With r²SCAN+rVV10, we obtain for ZrCl4 adsorbed on a full inhibitor layer of aniline (bound by aniline + OH* → C6H6N* + H2O; 4.2 per nm²), less one molecule per cell, on amorphous HfO2 with 6.7 OH per nm² (1.19 nm² cell) (remark: one patch of a glass that a learned potential made) a shortest distance from the molecule's Cl to the surface's Hf of 3.13 Å, a shortest distance from the molecule's Zr to the surface's O of 2.13 Å, a height of the precursor's Zr above the undisturbed layer's top heavy atom of -3.8 Å and a net Bader charge of the adsorbed molecule of -0.14 e.

With transition-state theory on r²SCAN+rVV10, we obtain for the reaction C4H10O3P* + H2O → BuPO3H2 + OH* at a full inhibitor layer of butylphosphonic acid (bound by BuPO3H2 → PC4H10O3* + ½ H2; 5.6 per nm²) on pristine TiN(100) (1.78 nm² cell, gas at 10 Pa) (remark: this method missed its lab check on layers' densities and losses; a higher saddle may lie on the way; its electronic state is in doubt) a log10 of the net rate per site in s⁻¹, ignoring competing reactions (150 °C) of -17.1, a log10 of the net rate per site in s⁻¹, ignoring competing reactions (250 °C) of -13.6, a log10 of the net rate per site in s⁻¹, ignoring competing reactions (350 °C) of -11.2 and a log10 of the net rate per site in s⁻¹, ignoring competing reactions (450 °C) of -9.4.

Calculations on bis(cyclopentadienyl)dihydridomolybdenum adsorbed on a full inhibitor layer of acetic acid (bound by AcOH + OH* → C2H3O2* + H2O; 3.4 per nm²), less one molecule per cell, on OH-terminated amorphous SiO2 (4.1 OH nm⁻²) (1.45 nm² cell) with optB88-vdW//r²SCAN+rVV10 (remark: not checked against measurements; one patch of a glass that a learned potential made; the slab has a lower form) yield a molecular adsorption energy (negative if bound) of -0.85 eV.